DFT results

* Cd4Bi2O (I4/mmm, #139): DFT-PBEsol DOS within ~0.2 eV of E_F 0.319 states/eV per atom
* Ti2Nb3Ru5 (P4/mmm), +4.5% shear strain between [001] and [110]: HISS DOS within ~0.2 eV of E_F 0.453 states/eV per atom, total energy per atom referenced to zero strain 10.41 meV per atom, tangential stress 4.859 GPa
* Co2NiGeSi2 (P4/mmm): PBEsol+SOC DOS within ~0.2 eV of E_F 0.592 states/eV per atom, largest local spin magnetic moment μ_spin 0.390 μB, maximum absolute m_orb over all atomic sites 0.016 μB
* EuPdRuGe2 (I-4m2, #119): DFT-r2SCAN (remark: doubtful: the average over energy may be far from the value at the Fermi level itself, and can even change the other way) DOS within ~0.2 eV of E_F 0.733 states/eV per atom, spin polarization near E_F 54.70 %
* TaZnAl2 (I-4m2, #119): DFT-PBEsol DOS within ~0.2 eV of E_F 0.348 states/eV per atom, mean Fermi speed 5.333 10⁵ m/s, modulus of rigidity (Hill average) 88.74 GPa, Young's modulus E in the Hill approximation 218.7 GPa, energy relative to the I4/mmm phase 4.55 meV per atom, ν_VRH 0.232
* Ba2IrCuCd4 (Amm2): DFT-PBEsol DOS within ~0.2 eV of E_F 0.506 states/eV per atom
* HfMnCoRh (F-43m, #216): LAK DOS within ~0.2 eV of E_F 0.249 states/eV per atom, mean Fermi speed 5.128 10⁵ m/s, spin polarization near E_F 88.55 %, largest local spin magnetic moment μ_spin 3.860 μB
* SrSnSe3 (Pm-3m, #221): DFT-HSE06 DOS within ~0.2 eV of E_F 0.369 states/eV per atom
* SrPtPb (P-6m2, #187): SCAN+rVV10 DOS within ~0.2 eV of E_F 0.520 states/eV per atom, mean Fermi speed 6.366 10⁵ m/s
* La3BiSe2 (P-3m1, #164), pressurized to 1.5 GPa: DFT-r2SCAN DOS within ~0.2 eV of E_F 0.467 states/eV per atom
* NiRu4Al5 (P3m1): mBEEF DOS within ~0.2 eV of E_F 0.611 states/eV per atom
* BiTeSe3 (P21/m, #11), pressurized to 1 GPa: BEEF-vdW DOS within ~0.2 eV of E_F 0.393 states/eV per atom
* Ru5Ge (Cmmm, #65), lattice fixed to that of Ni5Ge: optPBE-vdW DOS within ~0.2 eV of E_F 0.858 states/eV per atom
* Zr4FeNiSb2 (Pm): DFT-PBEsol DOS within ~0.2 eV of E_F 0.796 states/eV per atom
* T′-La2CuO4 (I4/mmm): DFT-PBEsol DOS within ~0.2 eV of E_F 0.143 states/eV per atom
* In3P2Sb (I4/mmm, #139), pressurized to 3 GPa: HISS DOS within ~0.2 eV of E_F 0.349 states/eV per atom
* AlB2N2P (Imm2): MS-PBEl DOS within ~0.2 eV of E_F 0.117 states/eV per atom
* WMo2Ni (R-3m, #166): r2SCAN+rVV10 DOS within ~0.2 eV of E_F 0.864 states/eV per atom, mean Fermi speed 4.496 10⁵ m/s
* MgLa2VO6 (R-3, #148): DFT-PBEsol DOS within ~0.2 eV of E_F 0.460 states/eV per atom, spin polarization near E_F 100 %, largest local spin magnetic moment μ_spin 0.910 μB
* InBi2 (P6/mmm, #191), under uniaxial strain of +1.6% in the [1-100] direction, other dimensions fixed: DFT (LDA) DOS within ~0.2 eV of E_F 0.526 states/eV per atom
* Ca3Y (Cmmm, #65), pressurized to 2 GPa: optB88-vdW DOS within ~0.2 eV of E_F 1.782 states/eV per atom, mean Fermi speed 1.510 10⁵ m/s
* Nb3B4 (Immm, #71), [010], [100] shear strain component = +3%: r2SCAN-L DOS within ~0.2 eV of E_F 0.301 states/eV per atom, total energy per atom referenced to zero strain 7.137 meV per atom, tangential stress 7.282 GPa
* Ta5WMn4 (P4/mmm, #123), pressurized to 12 GPa: optB88-vdW DOS within ~0.2 eV of E_F 0.524 states/eV per atom
* CoPd5 (R32, #155), -2% isotropic strain within the (0001) plane: TASK DOS within ~0.2 eV of E_F 0.949 states/eV per atom, spin polarization near E_F -71.28 %, largest local spin magnetic moment μ_spin 2.379 μB